Calculated properties

compound; space group; case; method; result; experimental value
monoclinic Na2C3O6; C2/c; -; DFT (PBEsol); "shear modulus μ 6 GPa; elastic modulus (E) 16 GPa"; -
cubic SiB2S3; Im-3; -; time-dependent r²SCAN; energy loss at the strongest EEL peak by time-dependent density functional theory 19.5 eV; -
hexagonal AlMg2SiB4; P-6m2; -; DFT (r2SCAN); "shear modulus μ 105 GPa; elastic modulus (E) 252 GPa"; -
tetragonal Sn2GaTa5; I4/mcm; (100) face; DFT (r2SCAN); surface energy 2.10 J/m²; -
tetragonal Bi2NbZr; P4mm; -; r²SCAN+D4; "density ρ 9.46 g cm⁻³; decomposition energy ΔEd (compound minus competing phases) 68 meV atom⁻¹; density of states at the Fermi energy 0.41 per eV per atom"; -
spinel ZIS; -; -; r²SCAN+rVV10; theoretical electronic band gap 1.92 eV; band gap = 2.4 eV (spinel, 80 K, photoluminescence and resonant Raman)
monoclinic AlBS3; C2/m; -; DFT (r2SCAN); theoretical electronic band gap 2.39 eV; -
Ba9Sn5Br16; P3m1; -; DFT (r2SCAN); formation energy per atom -2.08 eV/atom; -
GaSnSe; P-3m1; -; rev-vdW-DF2; "density ρ 5.59 g cm⁻³; decomposition energy ΔEd (compound minus competing phases) 110 meV atom⁻¹; density of states at the Fermi energy 0.32 per eV per atom"; -
tetragonal Ni14O15; I4/m; -; DFT (r2SCAN); "shear modulus μ 94 GPa; elastic modulus (E) 246 GPa"; -
hexagonal TlHg4Pd3Na; P6/mmm; (10-10) face; DFT (r2SCAN); work function φ 3.05 eV; -
trigonal IrSiSe3; P-31m; temperature: 300; r²SCAN+rVV10; lattice thermal conductivity along the c axis at room temperature (BTE, r2SCAN) 1.54 W/(m K); -